First-principles data

With MACE-MPA-0 (machine-learned potential), we obtain for Ba3Sn2Te7 (No. 139) (pressure: 1 GPa) a volume of 37 Å³/atom.
With SevenNet-0 (machine-learned potential), we obtain for GaAlB2N4 (No. 8) a volume of 8 Å³/atom.
Calculations on Ga4NPAs2 (Pmm2) with GFN1-xTB (tight binding) (remark: doubtful: it relaxed to a cell whose proportions differ from the given one's by over 8%) yield a volume of 26 Å³/atom.
Calculations on InBNP (No. 187) with rev-vdW-DF2 yield a volume of 18 Å³/atom.
With r2SCAN, we obtain for W3Zr4MoSi8 (No. 6) a volume of 16 Å³/atom.
With LDA+SOC, we obtain for Si2GeSn (P3m1) (at 4 GPa) a volume of 22 Å³/atom.
Calculations on PbSi7C8 (P3m1) with r2SCAN yield a volume of 11 Å³/atom.
Calculations on TiNb4VN6 (No. 25) with PBEsol yield a volume of 10 Å³/atom.